Calculated properties

crystal & space group & system & theory & isomer shift against a source in SmPd3 (Gd) [mm/s] & quadrupole coupling (Gd) [mm/s] & field gradient Vzz (Gd) [×10²¹ V/m²] & field gradient's asymmetry (Gd) \\
\hline
Ce8Gd2O19 & P-4m2 & 155Gd Mössbauer effect & r2SCAN & 0.46 & -5.31 & -12.1 & 0.37 \\
GdBi2O4I & P4/mmm & 155Gd Mössbauer spectrum & r2SCAN & 0.54 & -2.16 & -4.92 & 0.00 \\